BaPdNiZn (space group R3m, rhombohedral), (11-20) facet, 8.6 Å thin film by PBEsol => density of states N(E) averaged over approximately E$_{F}$ ± 0.2 eV 0.553 states/eV per atom